Computed values

[HSE06 hybrid DFT] CaLiMg [No. 107]: bulk modulus B = 21 GPa
[DFT (PBEsol)] N2TiZn [No. 122]: bulk modulus B = 171 GPa
[PET-OMAD-S (machine-learned potential)] RbBeAs [P-6m2]: bulk modulus B = 40 GPa
[DFT (PBEsol)] Fe2V [No. 71] (remark: doubtful): bulk modulus B = 212 GPa
[PET-MAD-S 1.6+D3(BJ) (machine-learned potential)] Ca4Se3Te [No. 166]: bulk modulus B = 49 GPa
[SevenNet-0 (machine-learned potential)] BiO6Pb2Y [No. 12]: bulk modulus B = 116 GPa
[PET-OMat-S (machine-learned potential)] TaNb [P21/m]: bulk modulus B = 175 GPa
[MACE-MPA-0 (machine-learned potential)] Y2AgAuTe [P-6m2]: bulk modulus B = 64 GPa
[SevenNet-0 (machine-learned potential)] LaMnPb [No. 129] (remark: not the ground state): bulk modulus B = 39 GPa
[MACE-MPA-0 (machine-learned potential)] Hf3ZrN4 [Pmmm]: bulk modulus B = 272 GPa
[PBE0] Al3In2P5 [No. 119]: bulk modulus B = 83 GPa
[MACE-MPA-0 (machine-learned potential)] Cr3Si [No. 225]: bulk modulus B = 211 GPa